Simulation summary

Task: estimate the r2SCAN+D3(BJ) result for the magnesium lead iodide MgPb2I6 (No. 12) (-1.5% [010] uniaxial strain).
Answer: maximum first-shell bond length around magnesium 2.979 angstrom and average transverse strain 0.395 %

Q: What does HSE06 give for Cd1 Mg2 S2 Se4 Zn3 (No. 1) (-4.5% (100) biaxial strain)?
A: The maximum first-shell bond length around magnesium is 2.542 angstrom and the out-of-plane strain ε⊥ for the (100) orientation is 3.358 %.

Q: What does r2SCAN give for ordered MgSe0.75Te0.25 (No. 8) (-1% [010] uniaxial strain)?
A: The maximum first-shell bond length around magnesium is 2.759 angstrom and the average transverse strain is 0.337 %.

Q: What does r2SCAN give for Hf1 Mg1 O5 Si1 (No. 9) (at 12 gigapascals)?
A: The maximum first-shell bond length around magnesium is 2.074 angstrom and the dilatation ΔV/V is -8.623 %.

Task: estimate the r2SCAN result for MgRuO4 (Pnc2) (+1.6% biaxial strain in the (001) plane).
Answer: maximum first-shell bond length around magnesium 2.115 angstrom and out-of-plane strain ε⊥ for the (001) orientation -1.621 %

Task: estimate the HSE06+D3 result for ordered MgBr0.5I1.5 (No. 6) (-1.5% [010] uniaxial strain).
Answer: maximum first-shell bond length around magnesium 2.922 angstrom and average transverse strain 0.352 %

Q: What does r2SCAN give for magnesium metasilicate post-perovskite (+2% [010] uniaxial strain)?
A: The maximum first-shell bond length around magnesium is 2.285 angstrom and the average transverse strain is -0.219 %.

Q: What does HSE06 give for ordered MgScMo0.5W0.5O4 (No. 12) (at 15 gigapascals) (remark: not the ground state)?
A: The maximum first-shell bond length around magnesium is 1.918 angstrom and the dilatation ΔV/V is -7.509 %.

Q: What does r2SCAN give for the Mg-Hf-Ni-Pd compound Mg3Hf3NiPd5 (No. 35) (at 4 gigapascals)?
A: The maximum first-shell bond length around magnesium is 3.298 angstrom and the dilatation ΔV/V is -3.323 %.

Task: estimate the r2SCAN result for the strontium magnesium titanium oxide SrMg2Ti2O7 (No. 44) (-2% [100] uniaxial strain).
Answer: maximum first-shell bond length around magnesium 2.260 angstrom and average transverse strain 0.839 %

Task: estimate the r2SCAN result for wolframite-type magnesium wolframate (No. 13) (-0.8% (001) biaxial strain).
Answer: maximum first-shell bond length around magnesium 2.134 angstrom and out-of-plane strain ε⊥ for the (001) orientation 0.543 %

Task: estimate the r2SCAN result for Mg3ZnO4 (Pmmm) (-2% uniaxial strain along [010]).
Answer: maximum first-shell bond length around magnesium 2.125 angstrom and average transverse strain 0.580 %